Task: estimate the r²SCAN result for YMg₂Cr₃S₈ (space group R3̄m) (absolute temperature 300 K).
Answer: lattice thermal conductivity within one 100 nm grain (a) 5.8 W/(m K), lattice thermal conductivity within one 100 nm grain (b) 5.8 W/(m K) and lattice thermal conductivity within one 100 nm grain (c) 6.0 W/(m K)

Q: What does r²SCAN+rVV10 give for CuAu-ordered copper indium telluride (space group P4̄m2) (absolute temperature 300 K)?
A: The lattice thermal conductivity within one 100 nm grain (a) is 4.7 W/(m K), the lattice thermal conductivity within one 100 nm grain (b) is 4.7 W/(m K) and the lattice thermal conductivity within one 100 nm grain (c) is 3.2 W/(m K).

Task: estimate the r²SCAN result for CaNb₄O₁₁ (space group P6₃22) (absolute temperature 300 K).
Answer: lattice thermal conductivity within one 100 nm grain (a) 1.5 W/(m K), lattice thermal conductivity within one 100 nm grain (b) 1.5 W/(m K) and lattice thermal conductivity within one 100 nm grain (c) 2.2 W/(m K)

Task: estimate the r²SCAN result for double perovskite NaLa₂IrO₆ (absolute temperature 600 K).
Answer: lattice thermal conductivity within one 100 nm grain (a) 1.4 W/(m K), lattice thermal conductivity within one 100 nm grain (b) 1.5 W/(m K) and lattice thermal conductivity within one 100 nm grain (c) 1.4 W/(m K)